{"formula": "TaNb5C6", "sg": "P-6", "xc": "DFT (PBE)", "density of states within about 0.4 eV of the Fermi level [states/eV per atom]": 0.540}
{"formula": "In4Al2N3Sb3", "sg": "Cm", "xc": "DFT (PBE)", "density of states within about 0.4 eV of the Fermi level [states/eV per atom]": 0.219}
{"formula": "molybdenum(IV) oxide (MoO2)", "sg": "Fd-3m", "xc": "r²SCAN+D3(BJ)", "density of states within about 0.4 eV of the Fermi level [states/eV per atom]": 0.623}
{"formula": "W2SO9", "sg": "Cmmm", "xc": "DFT (r2SCAN)", "remark": "doubtful", "density of states within about 0.4 eV of the Fermi level [states/eV per atom]": 0.115}
{"formula": "ordered MoSe0.25Te1.75", "sg": "Pm", "case": "+0.5% [100] uniaxial strain", "xc": "PBE+D3(BJ)", "density of states within about 0.4 eV of the Fermi level [states/eV per atom]": 0.375, "energy relative to the unstrained cell [meV/atom]": 0.177, "uniaxial stress, positive in tension [GPa]": 0.568}
{"formula": "black arsenic", "case": "at a pressure of 2 GPa", "xc": "r²SCAN+rVV10", "density of states within about 0.4 eV of the Fermi level [states/eV per atom]": 0.106}
{"formula": "Al4HfZrC5", "sg": "R3m", "case": "+1.5% biaxial strain in the (0001) plane, other dimensions held", "xc": "DFT (r2SCAN)", "density of states within about 0.4 eV of the Fermi level [states/eV per atom]": 0.143, "energy relative to the unstrained cell [meV/atom]": 8.280, "mean in-plane stress, positive in tension [GPa]": 7.322}
{"formula": "Ga3B3N5As", "sg": "P3m1", "case": "at a pressure of 2 GPa", "xc": "rev-vdW-DF2", "density of states within about 0.4 eV of the Fermi level [states/eV per atom]": 0.131}
{"formula": "ordered Hf0.5Zr0.5Mo2N3", "sg": "P3m1", "xc": "DFT (PBEsol)", "density of states within about 0.4 eV of the Fermi level [states/eV per atom]": 0.390}
{"formula": "LaCuTa2O7", "sg": "I-4m2", "xc": "DFT (PBEsol)", "remark": "doubtful", "density of states within about 0.4 eV of the Fermi level [states/eV per atom]": 0.147}
{"formula": "Co2PtNiAs2", "sg": "P-62m", "xc": "DFT (LDA)", "remark": "doubtful", "density of states within about 0.4 eV of the Fermi level [states/eV per atom]": 0.781}
{"formula": "SnSi7C4Ge4", "sg": "P3m1", "xc": "optB88-vdW", "density of states within about 0.4 eV of the Fermi level [states/eV per atom]": 0.275}